The reaction H2O(g) → OH* + H* (dissociative adsorption) at two bonded surface atoms (bare Si and bare Si) on otherwise hydrogen-terminated Si(110) surface (1.25 nm² supercell) was studied in transition-state theory on HSE06-D3(BJ)//r2SCAN+rVV10 with a CCSD(T) cluster correction (remark: r2SCAN+rVV10 missed its lab check on barriers), where its common logarithm of the barrier-crossing frequency per free site, in s⁻¹, from the gas at 1 Torr and 400 °C equals 3.5, its common logarithm of the barrier-crossing frequency per free site, in s⁻¹, from the gas at 1 Torr and 600 °C equals 3.2, its common logarithm of the barrier-crossing frequency per free site, in s⁻¹, from the gas at 1 Torr and 800 °C equals 3.0, its common logarithm of the barrier-crossing frequency per free site, in s⁻¹, from the gas at 1 Torr and 1000 °C equals 3.0, its lg(k/s⁻¹), adsorbed state → TS, at 400 °C equals 8.7 and its lg(k/s⁻¹), adsorbed state → TS, at 600 °C equals 9.6.
The reaction O-AlEt2* + NH3 → O-AlEt(NH2)* + C2H6 (co-reactant's ligand exchange; following O-H* + AlEt3 → O-AlEt2* + C2H6; the grafted Al is bonded to one O and one OH of the surface) on α-cristobalite SiO2(101) with 4.9 single silanols per nm² (1.63 nm² cell) was studied in transition-state theory on ωB97M-V//r2SCAN+rVV10 (remark: r2SCAN+rVV10 missed its lab check on barriers), where its common logarithm of the barrier-crossing frequency per free site, in s⁻¹, from the gas at 1 Torr and 200 °C equals 2.5, its common logarithm of the barrier-crossing frequency per free site, in s⁻¹, from the gas at 1 Torr and 300 °C equals 2.5, its common logarithm of the barrier-crossing frequency per free site, in s⁻¹, from the gas at 1 Torr and 400 °C equals 2.4, its lg(k/s⁻¹), adsorbed state → TS, at 100 °C equals 1.2, its lg(k/s⁻¹), adsorbed state → TS, at 200 °C equals 3.6 and its lg(k/s⁻¹), adsorbed state → TS, at 300 °C equals 5.1.